Simulation summary

TiVC<sub>2</sub> (R-3m, No. 166) was studied in r²SCAN, where its shear modulus equals 217 GPa and its Young's modulus equals 522 GPa.
Sc<sub>2</sub>BiSe (P6<sub>3</sub>/mmc, No. 194) was studied in r2SCAN+rVV10, where its volume equals 23 Å³/atom.
A (0001) slab of D019 Fe<sub>3</sub>Sn (P6<sub>3</sub>/mmc, No. 194) (slab: large) was studied in RPBE, where its adsorption energy of O by RPBE equals -0.33 eV.
Within r²SCAN, a (100) slab of arsenopyrite-type rhodium diphosphide is found to have an ionization energy of 5.4 eV.
potassium neodymium double tungstate (KNdW<sub>2</sub>O<sub>8</sub>) (C2/m, No. 12) was studied in HSE (remark: 4f levels left out), where its computed band gap equals 5.2 eV.
Within r²SCAN, Sc4AlN3 (P63/mmc) is found to have a computed band gap of 0.0 eV.
Within r²SCAN, ruthenarsenite (ruthenium monoarsenide) is found to have an elongation of the equilibrium shape of 1.07, a flatness of the equilibrium shape of 1.08, a share of the equilibrium shape on its main form of face of 23 %, a mean surface energy of the equilibrium shape of 1.197 J/m², a formation energy of a 5 nm particle of -0.161 eV per atom and a sphericity of the equilibrium shape of 0.94.
Within r²SCAN, a (100) slab of TlCu<sub>16</sub>B<sub>15</sub>Se<sub>32</sub> (I-4, No. 82) is found to have a surface energy of 1.2 J/m2.
A (103) slab of FeCo<sub>2</sub> (I4/mmm, No. 139) (slab: large) was studied in RPBE, where its adsorption energy of COOH by RPBE equals -0.76 eV, its adsorption energy of HCOO by RPBE equals -1.34 eV and its adsorption energy of COOH less that of HCOO by RPBE equals 0.584 eV.
KMg4(PO4)3 (P-1) was studied in r²SCAN, where its density equals 2.93 g/cm³, its energy above competing phases equals 11 meV/atom and its cohesive energy equals 5.40 eV/atom. As measured, KMg4(PO4)3 (orthorhombic, Pnnm) has a density of 2.898 g/cm³ (X-ray density).
ZrFeSb (F-43m) was studied in r²SCAN (remark: another defect is cheaper), where its energy of the cheapest swap of two unlike atoms equals 4.25 eV.
Within r2SCAN+rVV10, CaZn<sub>2</sub>N<sub>2</sub> (P-3m1, No. 164) is found to have a shear modulus of 93 GPa and a Young's modulus of 227 GPa.
Within HSEsol, CsGe<sub>26</sub>Te<sub>27</sub> (Fm-3m, No. 225) (NSP calculation) is found to have a computed band gap of 0.0 eV.
Within r²SCAN, Fe<sub>2</sub>Zn<sub>5</sub> (C2/m, No. 12) is found to have a bulk modulus of 109 GPa.
The (110) surface of MgV2O5 (Cmcm) (on: anion) was studied in r2SCAN+U, where its adsorption energy of H on an anion equals -0.49 eV.
Within r²SCAN, the (111) surface of V20PdSi4C7 (Cmm2) is found to have a surface energy of 2.7 J/m2.
W<sub>31</sub>Rh (Fm-3m, No. 225) was studied in r²SCAN, where its computed band gap equals 0.0 eV.
Lu<sub>6</sub>In<sub>5</sub>SbO<sub>18</sub> (Cm, No. 8) (carriers: both) was studied in HSE (remark: or more), where its hole mass in HSE06, in the heaviest direction equals 50 mₑ.
SnPOF<sub>7</sub> (Pbca, No. 61) was studied in r2SCAN+rVV10, where its net magnetic moment equals 0.0 μB/atom.
orthorhombic perovskite praseodymium orthogallate was studied in r2SCAN+rVV10, where its formation energy equals -3.0 eV/atom.
Within r²SCAN, a (110) slab of Ti<sub>2</sub>CoRh (P4/mmm, No. 123) (slab: large) is found to have an adsorption energy of Cl by r2SCAN of -2.46 eV, an adsorption energy of OH by r2SCAN of -2.15 eV and an adsorption energy of Cl less that of OH by r2SCAN of -0.302 eV.
Within r²SCAN, Ta2Co (I4/mcm) is found to have a formation energy of -0.2 eV/atom.
Within r2SCANh, BaCoTeO<sub>6</sub> (P312, No. 149) is found to have a computed least direct gap of 2.43 eV, a computed band gap with spin-orbit coupling of 2.38 eV, a density of 5.44 g/cm³ and an energy above competing phases of 5 meV/atom.
Within HSE, Sr<sub>3</sub>Bi<sub>2</sub>O (Cmcm, No. 63) is found to have a computed band gap of 0.0 eV.